Compound & Symmetry & System & Theory & Remark & Result \\
\hline
pristine (010) facet of Pnma NiSi (smallest lattice constant b) & - & surface Si atom (bonded to 4 Ni and Si, and to F of the adsorbate; 0.1 Å above the adsorbate-free surface's top heavy atom) beside reacted CH2F2 (split into CH2F (on Si) and F (on Si)), adsorbate coverage of 0.89 per nm² & r2SCAN+rVV10 & the thin slab distorts; the surface is metastable, as it has a lower form; other products may be lower & smallest bonded Si–Ni distance 2.25 Å; distance from Si to its farthest bonded Ni neighbor 2.44 Å; d(Si–Si) 2.48 Å; interatomic distance of the Si-F bond (substrate to adsorbate) 1.61 Å \\
F-doped ZnO (P63mc, 1.39% of O sites substituted, 5.9×10²⁰ cm⁻³) & - & neutral dopants in a periodic supercell, undoped r2SCAN lattice parameters, without SOC & r²SCAN & not checked against measurements & valence band edge shift due to doping (lowest split component) -0.257 eV; spectral weight (SW) of the lowest of the levels split from the top of the valence band 10 %; energy of the second-lowest VBM-derived level in the doped crystal relative to the undoped VBM 0.010 eV; weight of the second-lowest split VBM level in the spectral function 87 % \\
hexagonal NbN & P-6m2, no. 187 & Al diffusing by the vacancy mechanism, at a Nb lattice site with a paired Nb vacancy, rich limits bounded by the pure elements or by spontaneously forming vacancies, no competing compounds included & RPBE on r2SCAN geometries & the same calculation in r2SCAN missed its lab check; diffusion in real samples may be far faster & Ea for diffusion, equilibrium cv, Nb-rich 5.13 eV; Ea for diffusion, equilibrium cv, N-rich 3.22 eV \\
tetragonal P4mm PbZr0.5Ti0.5O3(001) ferroelectric capacitor with Ag(001) electrodes under short-circuit boundary conditions & - & 17 cation planes thick, ending in PbO, ordered alloy, fcc Ag strained to fit the film, single domain, at the interface that the polarization points toward & r2SCAN+rVV10 & not checked against measurements; an interface reacted & number of contacts from film Pb to electrode Ag, normalized by interface area 25.2 per nm²; closest Pb(film)···Ag(electrode) contact 3.13 Å; mean interfacial bond length between film Pb and electrode Ag 3.13 Å \\